Compound & Symmetry & Case & Functional & Remark & Surface energy [J/m²] \\
\hline
SrGa2Al & Pnma, no. 62 & (010)-oriented surface, 10.4 Å film & DFT-r2SCAN & - & 0.97 \\
Sc6AlN7 & C2/m, no. 12 & (001)-oriented surface, 13.8 Å film & DFT-HSE06 & - & 1.96 \\
Ca2BiSb & R3m, no. 160 & (11-20)-oriented surface, 4.9 Å film & PET-OMat-S (machine-learned potential) & - & 0.56 \\
epsilon1-Cu3Ge & Pmmn & (100) surface, 6.2 Å film & PET-OMat-S (machine-learned potential) & - & 0.97 \\
PtSeTe & P21/m, no. 11 & (001)-oriented surface, 13.6 Å film & DFT-r2SCAN & doubtful: it includes the strain energy of another functional's geometry & 0.68 \\
NbCoGe & Pnma, no. 62 & (001)-oriented surface, 10.6 Å film & HSE03 & doubtful: it includes the strain energy of another functional's geometry & 3.02 \\
Al2PSb & R3m, no. 160 & (11-20)-oriented surface, 4.1 Å film & DFT-PBEsol & - & 0.55 \\
Zr2Co2Al & P4/mbm, no. 127 & (100)-oriented surface, 10.3 Å film & DFT-PBEsol & - & 2.23 \\
NiAuIn2 & P-3m1, no. 164 & (11-20)-oriented surface, 8.3 Å film & HISS & doubtful: it includes the strain energy of another functional's geometry & 0.94 \\
NbPt2 & Immm, no. 71 & (100)-oriented surface, 5.6 Å film & r²SCAN+SOC & - & 2.36 \\
Zr3VIn2C2 & P3m1, no. 156 & (11-20)-oriented surface, 8.1 Å film & MACE-MPA-0 (machine-learned potential) & - & 1.78 \\
TiPdGe & P-6m2 & (11-20) surface, 4.3 Å film & DFT-PBEsol & - & 1.75 \\
In2TeS4 & I4/m, no. 87 & (100)-oriented surface, 14.5 Å film & PET-OMat-S (machine-learned potential) & - & 0.18 \\
WSi2O6 & C2/c, no. 15 & (001)-oriented surface, 4.8 Å film & PET-OMat-S (machine-learned potential) & - & 1.42 \\
Mg2Y3Ag & P4/mmm, no. 123 & (110)-oriented surface, 5.2 Å film & BLYP & doubtful: it includes the strain energy of another functional's geometry & 0.81 \\
YZn2Ge2 & Cmcm, no. 63 & (001)-oriented surface, 6.0 Å film & DFT-PBEsol & - & 1.26 \\